Within r2SCAN meta-GGA, the K7Cu5Au24 (010) surface in Immm is found to have a surface energy of 0.34 J/m².

Within r2SCAN meta-GGA, the SrPb2V2O8 (0001) surface in R-3m is found to have a surface energy of 0.39 J/m².

the YRh3O6 (131) surface in C2/m was studied in r2SCAN meta-GGA, where its surface energy equals 1.38 J/m².

Within r2SCAN+rVV10, the Hf3TiGe7TcF32 (1-11) surface in P1 (remark: may be polar) is found to have a surface energy of 0.30 J/m².